First-principles data

[DFT (r2SCAN)] In segregated at the Σ3 (112)[1-10] symmetric tilt grain boundary in fcc Rh, one solute atom per 0.71 nm² (remark: only its sign was checked against measurements): Rice-Wang ΔW_sep per solute, most favorable free-surface site on either side of the fracture (< 0 embrittling) = -1.21 eV, Δ(2γ_int), solute at its most stable site on either fracture surface = -0.27 J m⁻²